DFT results

Within HSE06 hybrid DFT, Ca2Ti2SnO8 (C2/m) (-3% uniaxial strain along [001]) (remark: doubtful) is found to have a reciprocal of the direction-averaged inverse hole effective mass of 2.425 m_0. Within HSE06 hybrid DFT, SnSi3S8 (C2) is found to have an E$_{form}$ of -0.63 eV per atom. Within TM, La$_{2}$NP (P4/nmm) (under 2 GPa) is found to have a DOS near E$_{F}$ (about ±0.2 eV) of 0.158 states/eV per atom. Within HSE06 hybrid DFT, HgZnO$_{2}$ (R$\bar{3}$m) is found to have an average electron effective mass of 0.36 m_0. Zr$_{3}$InN$_{2}$ (P6$_{3}$/mmc) (under 16 GPa) was studied in DFT (PBEsol), where its volume per atom equals 14.1 Å3/atom. Mo$_{2}$Al$_{3}$ (I4/mmm) (biaxially strained by +2.4% in the (001) plane) was studied in OFR2, where its DOS near E$_{F}$ (about ±0.2 eV) equals 0.492 states/eV per atom, its E$_{strained}$ − E$_{unstrained}$ equals 11.33 meV per atom and its mean in-plane normal stress in the tension-positive convention equals 5.272 GPa. Pb$_{5}$Hf$_{3}$Ti$_{2}$O$_{15}$ (R3m) (under 5 GPa) was studied in DFT (PBEsol), where its calculated E$_{gap}$ equals 2.60 eV. Within DFT (PBEsol), In4Al3P6Sb (R3m) (remark: without LO-TO splitting) is found to have a highest optical phonon frequency at Γ of 443 1/cm.